Simulation summary

Calculations on hexagonal TiRhGe (P6$_3$/mmc) with GGA-PBEsol yield a lowest optical phonon at the zone centre (negative if imaginary) of 102.9 cm⁻¹.

Calculations on the point defect $\mathrm{Ga_{Ge}}$ in monoclinic SnHfGe$_2$O$_7$ (C2) (with 25% gallium) with r²SCAN yield a calculated widest gap near the Fermi level of 1.839 eV and a calculated gap between filled and empty levels of 0.169 eV.

Calculations on In3GaSe4 (Pm) with rev-vdW-DF2 yield an energy of formation of -0.49 eV per atom.

With HSE, we obtain for a (110) slab of monoclinic Ag$_2$PdO$_2$ (C2/m) (11.3 Å thick film) a mean distance to the nearest neighbour of 2.073 Å, a distance between the film's outermost nuclei of 10.44 Å and a shortest distance between two atoms of 1.898 Å.

Calculations on the point defect $\mathrm{V_{W}}$ (q = 0) (site 1 of 2) in hexagonal Ti$_2$W$_3$N$_5$ (P-6m2) (supercell size: 40 atoms) with r²SCAN yield a density of states within about 0.4 eV of the Fermi level of 0.351 states/eV per atom.

With r²SCAN, we obtain for the point defect $\mathrm{V_{Ga}}$ (q = 0) (site 5 of 6) in trigonal Ga$_6$P$_5$Sb (P3m1) (supercell size: 48 atoms) a mean outward shift of the defect site's first shell of neighbours of -0.087 Å and a largest shift of a host atom of 0.229 Å.

Calculations on a (110) slab of cubic IrIn$_2$ (Fm-3m) (6.7 Å thick film) with GGA-PBEsol yield a surface energy of 1.13 J/m².

With r²SCAN, we obtain for the point defect $\mathrm{Si_{C}}$ in Ta$_2$GaC MAX phase (P6$_3$/mmc) (1 out of 8) a density of states within about 0.4 eV of the Fermi level of 0.380 states/eV per atom.

With r2SCAN+rVV10, we obtain for the (100) surface of MgAg2GeS4 (I-4) (11.3 Å film) an ionization potential of 6.30 eV.

With SOGGA, we obtain for the point defect $\mathrm{Cd_{Ag}}$ (next to 9 Ag and 3 Co) in hexagonal CoAg (P-6m2) (1 out of 27) a density of states within about 0.4 eV of the Fermi level of 0.796 states/eV per atom, a spin polarisation near the Fermi level of -57.46 %, a net spin moment of the cell of 46.21 μB and a largest spin moment on one atom of 1.761 μB.

With r²SCAN, we obtain for monoclinic InAl$_3$GaSb$_5$ (Cm) an onset of strong absorption (10 per μm) of 2.022 eV, a reflectance at 589 nm of 42.23 %, a refractive index at 589 nm of 4.603, a refractive index at 193 nm of 0.825 and an extinction coefficient at 193 nm of 2.270.

With DFT-LDA, we obtain for the point defect $\mathrm{Bi_{Sn}}$ in hexagonal La$_5$Sn$_3$O (P6$_3$/mcm) (1 out of 12) a density of states within about 0.4 eV of the Fermi level of 0.655 states/eV per atom.

Calculations on a (110) slab of orthorhombic YSO (Cmce) (10.2 Å thick film) with SCAN+rVV10 yield a calculated band gap of 2.15 eV.

With r²SCAN, we obtain for Bi substituting for S (site 2 of 3) in Pb6S5Te (P-3m1) (1 in 15) a lattice constant a of 4.308 Å, a lattice constant c of 21.21 Å, a mean distance from the doped site to its 6 nearest neighbours of 3.162 Å and a change in volume per atom of 1.741 %.

Calculations on the point defect $\mathrm{Co_{Pt}}$ (11-fold site) in tetragonal MnPt$_5$P (P4/mmm) (1 out of 20) with r²SCAN yield a density of states within about 0.4 eV of the Fermi level of 0.382 states/eV per atom, a spin polarisation near the Fermi level of 14.68 %, a net spin moment of the cell of 20.7 μB and a largest spin moment on one atom of 4.290 μB.

With vdW-DF-C09, we obtain for the point defect $\mathrm{Se_{S}}$ (q = 0) in monoclinic Hf$_3$TaS$_2$Se$_6$ (P2/m) (supercell size: 36 atoms) a density of states within about 0.4 eV of the Fermi level of 0.311 states/eV per atom.